Computed values

Q: What does r2SCAN meta-GGA give for PtBiSb (P2_13)?
A: The Vzz(Pt) is -4.50 ×10²¹ V/m² and the Pt-site field-gradient asymmetry parameter is 0.00.